Calculated properties

tetragonal Nb2Cu3 in No. 139 by PBEsol => formation energy 0.16 eV/atom
orthorhombic Ga3Al2P4Sb in No. 44 by r2SCAN => formation energy -0.48 eV/atom
V3Ta5 in P4/mmm by MACE-MPA-0 (machine-learned potential) => formation energy 0.02 eV/atom
In2Al5As6Sb in R3m by WC (remark: doubtful: it includes the strain energy of another functional's geometry) => formation energy -0.32 eV/atom
CaIn2Bi in P4/mmm by RPA@r2SCAN => formation energy -0.39 eV/atom
monoclinic SnSiO3 in No. 13 by SCAN+rVV10 => formation energy -2.41 eV/atom
tetragonal IrCo2Pd2 in No. 85 by MACE-MPA-0 (machine-learned potential) => formation energy 0.07 eV/atom
orthorhombic Ta2CuCo3Ni2 in No. 65 by r2SCAN => formation energy -0.13 eV/atom
monoclinic Ca3Al2P4 in No. 15 by r2SCAN => formation energy -1.19 eV/atom
rhombohedral Mn2SbBi in No. 166 by r2SCAN => formation energy -0.08 eV/atom
triclinic C24H12Br6 in No. 2 by HSE06+D3(BJ) (remark: doubtful: it includes the strain energy of another functional's geometry) => formation energy 0.11 eV/atom
Si13C in Imm2 by SCAN (remark: doubtful: it includes the strain energy of another functional's geometry) => formation energy 0.09 eV/atom